DFT results

Within RPBE + transition-state theory with a kT/h prefactor, a Si dangling bond (backed by three Si, a centre of the Pb family) near the interface of SiO2 on Si0.75Ge0.25(110) strained to Si (0.7 Å into the Si0.75Ge0.25 from interface 2, total charge 0, reaction: Si-H + HF → Si-F + H2) (remark: one path at one site in one model; an end point may not be fully relaxed; the products have a lower arrangement; not checked against measurements) is found to have a log10 of the zero-point-corrected reverse rate per second (at 125 °C) of -2.3 and a log10 of the zero-point-corrected reverse rate per second (at 400 °C) of 4.2.
A Si dangling bond (backed by two Si and one Ge, a centre of the Pb family) near the interface of SiO₂ on Si₀.₅Ge₀.₅(001) coherently strained to Si (0.9 Å into the Si0.5Ge0.5 from interface 1, total charge 0, reaction: Si• + H2O → Si-OH + H) was studied in r2SCAN+rVV10 + transition-state theory with a kT/h prefactor (remark: one path at one site in one model; the bonds that change differ from those named; the released atom ends up bonded, not free; may include a change elsewhere in the stack; not checked against measurements), where its log10 of the zero-point-corrected reverse rate per second (at 125 °C) equals -0.1 and its log10 of the zero-point-corrected reverse rate per second (at 400 °C) equals 5.4.
vacant N site near the boundary between SiO₂ and GaN(1-100) (6.2 Å into the GaN from interface 1, total charge +1, reaction: the N vacancy + H2 → 2 H on its cations) was studied in r2SCAN + transition-state theory with a kT/h prefactor (remark: one path at one site in one model; not checked against measurements), where its log10 of the zero-point-corrected reverse rate per second (at 125 °C) equals -12.4 and its log10 of the zero-point-corrected reverse rate per second (at 400 °C) equals -1.8.
oxygen vacancy near the interface of silicon (001) with HfSiO₄ (2.7 Å into the amorphous HfSiO4 from interface 1, the upper (001) face of Si against HfSiO4, total charge 0, reaction: the O vacancy + H2 → 2 H on its cations) was studied in RPBE + transition-state theory with a kT/h prefactor (remark: one path at one site in one model; the end differs between HSE06 and r2SCAN; not checked against measurements), where its log10 of the zero-point-corrected reverse rate per second (at 125 °C) equals 1.7 and its log10 of the zero-point-corrected reverse rate per second (at 400 °C) equals 6.5.